First-principles data

formula	space group	system	functional	remark	result
Sr₂GeO₄ (strontium orthogermanate)	P2₁/c	rubidium at the strontium position (8-fold site), 1-in-8 replacement	PBEsol	-	total magnetization of the cell 1 Bohr magnetons; largest local magnetic moment (spin contribution) 0.396 Bohr magnetons
ordered Ga₀.₂₅Al₀.₇₅Sb	Cc	titanium at the aluminum position (site 1 of 3), 1-in-12 replacement	DD-RSH-CAM	-	total magnetization of the cell 1 Bohr magnetons; largest local magnetic moment (spin contribution) 0.979 Bohr magnetons
MgCdZn₂O₄ (magnesium cadmium zinc oxide)	I4̄2m	neutral missing cadmium atom, calculated in a cell of 32 atoms	r2SCAN+SOC	-	total magnetization of the cell 2 Bohr magnetons; largest local magnetic moment (spin contribution) 0.411 Bohr magnetons; max. abs. orbital moment on a single atom 0.001 Bohr magnetons
TlCr5S8	C2/m	neutral Cr vacancy (site 3 of 3), 28-atom cell	PBEsol	not the ground state; doubtful: it relaxed to a cell whose proportions differ from the given one's by over 8%	total magnetization of the cell 24 Bohr magnetons; largest local magnetic moment (spin contribution) 2.623 Bohr magnetons
L12 Pt3In	Pm-3m	Fe substituting for In, 1 in 8	AM05+SOC	doubtful	total magnetization of the cell 4.603 Bohr magnetons
CdZn₆S₇ (cadmium zinc sulfide)	R3m	neutral hydrogen interstitial, calculated in a cell of 42 atoms	r²SCAN	doubtful: the moment doesn't fit the electron count, so bands are partly filled on this k-mesh	total magnetization of the cell 0.875 Bohr magnetons; largest local magnetic moment (spin contribution) 0.162 Bohr magnetons
HfSn₄SSe₉	-	phosphorus at the selenium position (site 2 of 9) in a sheet, 1-in-18 replacement	AM05	doubtful	total magnetization of the cell 0.333 Bohr magnetons; largest local magnetic moment (spin contribution) 0.158 Bohr magnetons
Cs₄RhO₄ (cesium rhodium oxide)	C2/m	phosphorus at the oxygen position, 1-in-16 replacement	r2SCAN+rVV10	-	total magnetization of the cell 9 Bohr magnetons; largest local magnetic moment (spin contribution) 1.460 Bohr magnetons
RbKHgTe (rubidium potassium mercury telluride)	F4̄3m	strontium at the potassium position, 1-in-8 replacement	MS-B86bl	doubtful: the moment doesn't fit the electron count, so bands are partly filled on this k-mesh	total magnetization of the cell 0.749 Bohr magnetons; largest local magnetic moment (spin contribution) 0.013 Bohr magnetons
thortveitite (scandium disilicate)	C2/m	arsenic at the silicon position, 1-in-8 replacement	r²SCAN	-	total magnetization of the cell 1 Bohr magnetons; largest local magnetic moment (spin contribution) 0.176 Bohr magnetons
GaAl₄B₃N₈	Cm	neutral missing aluminum atom (site 4 of 4), calculated in a cell of 32 atoms	r²SCAN	-	total magnetization of the cell 3 Bohr magnetons; largest local magnetic moment (spin contribution) 0.591 Bohr magnetons
Ga2Al3PAs4	R3m	neutral As vacancy (site 4 of 4), 70-atom cell	WC	-	total magnetization of the cell 1 Bohr magnetons; largest local magnetic moment (spin contribution) 0.145 Bohr magnetons